Simulation summary

Compound, Space group, Case, Theory, Remark, Result
amorphous In-Ga-Zn-O (In:Ga:Zn = 1:1:2), -, "Ga atom (with a share of the trapped electrons; neighbours O at 1.89, 1.92 and 1.93 Å; nearest metal Ga at 2.47 Å; 1.39 Å from the defect) at an O vacancy (charge 0; the missing O was bonded to 2 Ga and 1 Zn; nearest metals Ga at 1.4 Å, Ga at 1.4 Å, Zn at 2.1 Å, In at 3.1 Å and Zn at 3.2 Å)", LAK on r2SCAN geometries, such values missed their lab check; a learned potential made the glass, ⁷¹Ga quadrupolar coupling constant C_Q 18.7 MHz; EFG asymmetry parameter η 0.70
the reaction MoF3* → MoF2* + F* on Si-terminated Mo3Si(110), -, -, r2SCAN+rVV10//rev-vdW-DF2, the same calculation in rev-vdW-DF2 missed its lab check; further bonds break past the saddle, forward activation barrier from the adsorbed reactant 0.09 eV
F-covered TiN(111) with all sites of the next N plane occupied by F, -, "reaction F* + BuSH → SBu* + HF (BuSH = butanethiol), 0.93 nm² of surface per supercell", rev-vdW-DF2//r2SCAN+rVV10, not checked against measurements, "ΔE, separated reactants → adsorbed products -0.22 eV; reaction energy from the separated reactants to the separated products 0.09 eV; by-product desorption energy 0.30 eV"
beta-silicon nitride, P63/m, "nitrogen self-interstitial, charge -2, spin 1/2, about C1 symmetry, nucleus: Si with 4 N at 1.70 to 1.76 Å, 2.89 Å from the atom with the most spin", DD-PBE0 on HSE06 geometries, this charge is never the stable one; the isotropic part lacks core polarization, isotropic HFCC of ²⁹Si 5.85 MHz; axial spin-dipolar term b of the ²⁹Si A-tensor (A∥ = a_iso + 2b) -0.57 MHz